Formula & Symmetry & Case & Theory & Isotropic part of the ¹⁷O hyperfine tensor [MHz] & ¹⁷O anisotropic hfi parameter (A∥ − a)/2 [MHz] & ¹⁷O quadrupole coupling constant [MHz] & net spin within the atom's Voronoi cell [electrons] \\
\hline
θ-Al2O3 & C2/m & Hf on Al's site next to Si on Al's site, charge -1, spin 1/2, on the Al site with 4 O at a mean 1.77 Å and the Al site with 6 O at a mean 1.93 Å, about Cs symmetry, nucleus: O with 3 Al at 1.78 to 1.82 Å, 3.31 Å from the atom with the most spin & DD-PBE0 on HSE06 geometries & -107 & -10.7 & 3.46 & 0.083 \\